Computed values

We ran HSE06 ΔSCF on a Hf atom (bonded to 6 O at 2.04 to 2.37 Å; 2.1 Å from the defect's centre; 1.5 Å into the monoclinic HfO2 from the interface) at an O vacancy (charge -2; 3.4 Å into the monoclinic HfO2 from the interface) in a stack of (001)-oriented monoclinic HfO<sub>2</sub> on amorphous SiO<sub>2</sub> (remark: atoms' shifts narrowly missed their lab check; one small model of the interface; the frozen core made Hf's shifts 21% too large in test molecules) and found that its E<sub>B</sub>(Hf 4f, with defect) − E<sub>B</sub>(Hf 4f, same atom without defect) is -2.09 eV. We ran r2SCAN ΔSCF on HSE06 geometries on a Hf atom (bonded to 5 O at 1.97 to 2.24 Å and 1 N at 2.16 Å; bonded to the added N; 1.5 Å into the orthorhombic Hf0.5Zr0.5O2 from the interface) at an O vacancy with added N (charge +3; spin moment 2 μB; 0.1 Å into the orthorhombic Hf0.5Zr0.5O2 from the interface) in a stack of orthorhombic Hf<sub>0.5</sub>Zr<sub>0.5</sub>O<sub>2</sub>(100)/amorphous SiO<sub>2</sub> stack (remark: atoms' shifts narrowly missed their lab check; one small model of the interface; the alloy is an ordered stand-in; the mean of any spin-split line; includes a wider rearrangement of the stack; atoms move off their sites; the frozen core made Hf's shifts 21% too large in test molecules) and found that its E<sub>B</sub>(Hf 4f, with defect) − E<sub>B</sub>(Hf 4f, same atom without defect) is 0.74 eV. When the Hf<sub>Zr</sub>-Ge<sub>Zr</sub> associate in monoclinic ZrO<sub>2</sub> (charge -2, atom: Hf with 7 O at 2.05 to 2.26 Å, part of the defect) is calculated with r2SCAN ΔSCF (remark: such values missed their lab check, which had only other elements; the frozen core may make Hf's shifts 10 to 20% too large), the Hf 4f core-level shift with respect to Hf_Zr in the 0 charge state is -0.39 eV, the Hf 4f BE shift due to initial-state effects, relative to the Hf-on-Zr defect at q = 0 is -0.31 eV and the final-state relaxation contribution to the Hf 4f BE shift (reference: Hf on the Zr sublattice at charge 0) is -0.08 eV. We ran PBEsol ΔSCF on HSE06+D3(BJ) geometries on a Hf atom (bonded to 7 O at 2.02 to 2.29 Å; 2.1 Å from the defect's centre; 2.3 Å into the amorphous HfO2 from the interface) at an O dangling bond (backed by one Hf) (charge +1; 0.3 Å into the amorphous HfO2 from the interface) in a stack of a-HfO<sub>2</sub>/ML-WSe<sub>2</sub> (remark: atoms' shifts narrowly missed their lab check; one small model of the interface; includes a wider rearrangement of the stack; atoms move off their sites; the frozen core made Hf's shifts 21% too large in test molecules) and found that its E<sub>B</sub>(Hf 4f, with defect) − E<sub>B</sub>(Hf 4f, same atom without defect) is 0.72 eV, its contribution of initial-state effects to the hafnium 4f XPS shift compared with the same atom without the defect is 0.99 eV and its final-state component of the Hf 4f CLS vs. the same atom in the defect-free cell is -0.27 eV. We ran r2SCAN ΔSCF on HSE06 geometries on a Hf atom (bonded to 5 O at 1.94 to 2.21 Å; 3.8 Å into the amorphous HfO2 from the SiO2/HfO2 interface nearest the channel's upper face) in a stack of HfO<sub>2</sub>/nitrided SiO<sub>2</sub>/Si(001) (remark: atoms' shifts narrowly missed their lab check; one small model of the interface; a final state kept from drawing electrons into an empty level; the frozen core made Hf's shifts 21% too large in test molecules) and found that its Hf 4f chemical shift from the average binding energy in the bulk-like region of the amorphous HfO<sub>2</sub> is -0.30 eV.